When Cu2MgSiSe2S2 (C2) is calculated with r2SCANh, the average volume per atom is 20.2 Å3/atom.
We ran a thermal average over PBEsol's bands (fitted to HSE06's) on orthorhombic BeCdS₂ (Pna2₁) and found that its electron conductivity effective mass (HSE06) is 0.302 m0.
We ran r2SCAN's bands fitted to HSE06's (with spin-orbit coupling) on orthorhombic SnCaBa (Pnma) and found that its HSE06 band gap of the underlying bands, including spin–orbit coupling is 0.54 eV.
We ran r2SCAN+U on Li4Ni3Ti3Nb2O16 (Cm) and found that its crystallographic density D_x is 4.49 g/cm3 and its energy relative to competing phases is 19 meV atom⁻¹.
When rhombohedral Sc₂N (R3̄m) is calculated with PBEsol, the compression modulus is 106 GPa.
We ran Boltzmann transport with scattering in proportion to the density of states (r2SCAN's bands fitted to HSE06's, with spin-orbit coupling) on tetragonal SnGa₄Sb₂Te (I4̄2m) (temperature: 900, bands: hse06, doping: 20) and found that its n-type Seebeck coefficient S (n = 10²⁰ cm⁻³, T = 900 K, scattering rate ∝ DOS) is -16 μV K⁻¹ and its S (p = 10²⁰ cm⁻³, T = 900 K, τ⁻¹ ∝ DOS) is 116 μV K⁻¹.
When the (111) surface of PtCu3 (Pm-3m) is calculated with r2SCAN, the WF is 4.98 eV.
We ran r2SCAN on the (110) facet of tetragonal ZnSr₂N₂ (I4/mmm) and found that its VBM depth below vacuum is 3.24 eV.